Simulation summary

the gas-phase reaction AlMe2(SH) → AlMe2 + SH was studied in r²SCAN-D4//PBE0-D3(BJ) (remark: not checked against measurements), where its bond dissociation enthalpy, ΔH_298 equals 398.8 kJ mol⁻¹.
Within CCSD(T)//PBE0-D3(BJ), the gas-phase reaction PtCpMe3 → PtCpMe2 + Me (remark: not checked against measurements) is found to have a bond dissociation enthalpy, ΔH_298 of 225.7 kJ mol⁻¹.
the gas-phase reaction GeMe3(SMe) → GeMe3 + SMe was studied in PBE0-D3(BJ) (remark: not checked against measurements), where its bond dissociation enthalpy, ΔH_298 equals 321.7 kJ mol⁻¹ and its molar reaction entropy Δ_rS_m at 298 K and 1 bar equals 163 J/(mol K).
the gas-phase reaction BF3(NCMe) → BF3 + MeCN (NCMe: acetonitrile) was studied in PBE0-D3(BJ) (remark: this method missed its lab check), where its bond dissociation enthalpy, ΔH_298 equals 33.2 kJ mol⁻¹ and its molar reaction entropy Δ_rS_m at 298 K and 1 bar equals 136 J/(mol K).
the gas-phase reaction BiH3 → BiH2 + H was studied in r²SCAN-D4//PBE0-D3(BJ) (remark: not checked against measurements), where its bond dissociation enthalpy, ΔH_298 equals 240.0 kJ mol⁻¹.
Within r²SCAN-D4//PBE0-D3(BJ), the gas-phase reaction Zn(iBu)2 → Zn(iBu) + iBu (remark: the same calculation in ωB97M-V missed its lab check) is found to have a bond dissociation enthalpy, ΔH_298 of 265.3 kJ mol⁻¹.
the gas-phase reaction AlMe2(OiPr) → AlMe2 + OiPr was studied in CCSD(T)//PBE0-D3(BJ) (remark: not checked against measurements), where its bond dissociation enthalpy, ΔH_298 equals 501.3 kJ mol⁻¹.
Within PBE0-D3(BJ), the gas-phase reaction AlHCl2 → AlCl2 + H (remark: not checked against measurements) is found to have a bond dissociation enthalpy, ΔH_298 of 331.1 kJ mol⁻¹ and a molar reaction entropy Δ_rS_m at 298 K and 1 bar of 116 J/(mol K).
Within r²SCAN-D4//PBE0-D3(BJ), the gas-phase reaction CuCl(N2) → CuCl + N2 (remark: this method missed its lab check) is found to have a bond dissociation enthalpy, ΔH_298 of 144.3 kJ mol⁻¹.
Within ωB97M-V//PBE0-D3(BJ), the gas-phase reaction SnCpCl3 → SnCl3 + Cp (remark: not checked against measurements) is found to have a bond dissociation enthalpy, ΔH_298 of 216.3 kJ mol⁻¹, a Gibbs energy change on reaction at 298 K and 1 bar of 160 kJ mol⁻¹, a Gibbs energy change on reaction at 500 K and 1 bar of 120 kJ mol⁻¹ and a Gibbs energy change on reaction at 700 K and 1 bar of 80 kJ mol⁻¹.
Within ωB97M(2)//PBE0-D3(BJ), the gas-phase reaction TaHF4 → TaHF3 + F is found to have a bond dissociation enthalpy, ΔH_298 of 584.2 kJ mol⁻¹.
the gas-phase reaction SeHMe → SeH + Me was studied in PBE0-D3(BJ), where its bond dissociation enthalpy, ΔH_298 equals 263.4 kJ mol⁻¹ and its molar reaction entropy Δ_rS_m at 298 K and 1 bar equals 132 J/(mol K).
the gas-phase reaction Li(EtCp) → Li + EtCp was studied in r²SCAN-D4//PBE0-D3(BJ) (remark: not checked against measurements), where its bond dissociation enthalpy, ΔH_298 equals 324.6 kJ mol⁻¹.
Within ωB97M-V//PBE0-D3(BJ), the gas-phase reaction Mn(C5Me5)2 → Mn(C5Me5) + C5Me5 (remark: not checked against measurements; the functionals disagree widely) is found to have a bond dissociation enthalpy, ΔH_298 of 329.2 kJ mol⁻¹, a Gibbs energy change on reaction at 298 K and 1 bar of 254 kJ mol⁻¹, a Gibbs energy change on reaction at 500 K and 1 bar of 203 kJ mol⁻¹ and a Gibbs energy change on reaction at 700 K and 1 bar of 154 kJ mol⁻¹.
the gas-phase reaction TaCl4(OAc) → TaCl4 + OAc was studied in ωB97M-V//PBE0-D3(BJ) (remark: not checked against measurements), where its bond dissociation enthalpy, ΔH_298 equals 412.8 kJ mol⁻¹, its Gibbs energy change on reaction at 298 K and 1 bar equals 354 kJ mol⁻¹, its Gibbs energy change on reaction at 500 K and 1 bar equals 313 kJ mol⁻¹ and its Gibbs energy change on reaction at 700 K and 1 bar equals 274 kJ mol⁻¹.
Within ωB97M-V//PBE0-D3(BJ), the gas-phase reaction FeCpCl(CO)2 → FeCp(CO)2 + Cl is found to have a bond dissociation enthalpy, ΔH_298 of 299.0 kJ mol⁻¹, a Gibbs energy change on reaction at 298 K and 1 bar of 256 kJ mol⁻¹, a Gibbs energy change on reaction at 500 K and 1 bar of 227 kJ mol⁻¹ and a Gibbs energy change on reaction at 700 K and 1 bar of 198 kJ mol⁻¹.
Within ωB97M(2)//PBE0-D3(BJ), the gas-phase reaction SnH → Sn + H (remark: spin-orbit coupling is treated only roughly) is found to have a bond dissociation enthalpy, ΔH_298 of 234.2 kJ mol⁻¹.
the gas-phase reaction RhCp(CO)(PH3) → RhCp(PH3) + CO was studied in r²SCAN-D4//PBE0-D3(BJ) (remark: not checked against measurements; a species has a lower, rearranged form), where its bond dissociation enthalpy, ΔH_298 equals 260.8 kJ mol⁻¹.
Within ωB97M-V//PBE0-D3(BJ), the gas-phase reaction GeCl3(OEt) → GeCl3 + OEt (remark: not checked against measurements) is found to have a bond dissociation enthalpy, ΔH_298 of 349.6 kJ mol⁻¹, a Gibbs energy change on reaction at 298 K and 1 bar of 293 kJ mol⁻¹, a Gibbs energy change on reaction at 500 K and 1 bar of 252 kJ mol⁻¹ and a Gibbs energy change on reaction at 700 K and 1 bar of 211 kJ mol⁻¹.
Within PBE0-D3(BJ), the gas-phase reaction GeF3 → GeF2 + F is found to have a bond dissociation enthalpy, ΔH_298 of 280.7 kJ mol⁻¹ and a molar reaction entropy Δ_rS_m at 298 K and 1 bar of 130 J/(mol K).
the gas-phase reaction TaI2 → TaI + I was studied in ωB97M(2)//PBE0-D3(BJ) (remark: a ground state's spin is unsure; spin-orbit coupling is treated only roughly), where its bond dissociation enthalpy, ΔH_298 equals 401.3 kJ mol⁻¹.
the gas-phase reaction TaF5(NMe3) → TaF5 + NMe3 was studied in ωB97M(2)//PBE0-D3(BJ) (remark: not checked against measurements), where its bond dissociation enthalpy, ΔH_298 equals 146.2 kJ mol⁻¹.
the gas-phase reaction Al(nBu)Cl2 → AlCl2 + nBu was studied in ωB97M(2)//PBE0-D3(BJ) (remark: not checked against measurements), where its bond dissociation enthalpy, ΔH_298 equals 340.0 kJ mol⁻¹.
Within r²SCAN-D4//PBE0-D3(BJ), the gas-phase reaction HfBr → Hf + Br (remark: not checked against measurements; spin-orbit coupling is treated only roughly; the program warned about an electronic state) is found to have a bond dissociation enthalpy, ΔH_298 of 403.5 kJ mol⁻¹.
the gas-phase reaction Rh(allyl)(C2H4)2 → Rh(C2H4)2 + allyl was studied in ωB97M(2)//PBE0-D3(BJ) (remark: not checked against measurements; far from the other functionals), where its bond dissociation enthalpy, ΔH_298 equals 297.9 kJ mol⁻¹.
Within ωB97M-V//PBE0-D3(BJ), the gas-phase reaction MnCp(CO)2(SMe2) → MnCp(CO)(SMe2) + CO (remark: this method missed its lab check; unsure, as CCSD(T) disagrees) is found to have a bond dissociation enthalpy, ΔH_298 of 149.4 kJ mol⁻¹, a Gibbs energy change on reaction at 298 K and 1 bar of 94 kJ mol⁻¹, a Gibbs energy change on reaction at 500 K and 1 bar of 56 kJ mol⁻¹ and a Gibbs energy change on reaction at 700 K and 1 bar of 19 kJ mol⁻¹.
Within CCSD(T)//PBE0-D3(BJ), the gas-phase reaction Sb(SiH3)3 → Sb(SiH3)2 + SiH3 is found to have a bond dissociation enthalpy, ΔH_298 of 249.5 kJ mol⁻¹.
the gas-phase reaction Ta(SiH3)Cl4 → TaCl4 + SiH3 was studied in PBE0-D3(BJ) (remark: not checked against measurements), where its bond dissociation enthalpy, ΔH_298 equals 182.7 kJ mol⁻¹ and its molar reaction entropy Δ_rS_m at 298 K and 1 bar equals 151 J/(mol K).
Within ωB97M(2)//PBE0-D3(BJ), the gas-phase reaction BMe2Ph → BMe2 + Ph (remark: not checked against measurements) is found to have a bond dissociation enthalpy, ΔH_298 of 494.1 kJ mol⁻¹.
the gas-phase reaction Sc(nPr)3 → Sc(nPr)2 + nPr was studied in PBE0-D3(BJ) (remark: not checked against measurements), where its bond dissociation enthalpy, ΔH_298 equals 277.9 kJ mol⁻¹ and its molar reaction entropy Δ_rS_m at 298 K and 1 bar equals 206 J/(mol K).
Within CCSD(T)//PBE0-D3(BJ), the gas-phase reaction InF3(NHMe2) → InF3 + HNMe2 is found to have a bond dissociation enthalpy, ΔH_298 of 164.4 kJ mol⁻¹.
Within PBE0-D3(BJ), the gas-phase reaction In(tfac) → In + tfac (tfac: trifluoroacetylacetonato) (remark: not checked against measurements; spin-orbit coupling is treated only roughly) is found to have a bond dissociation enthalpy, ΔH_298 of 380.4 kJ mol⁻¹ and a molar reaction entropy Δ_rS_m at 298 K and 1 bar of 134 J/(mol K).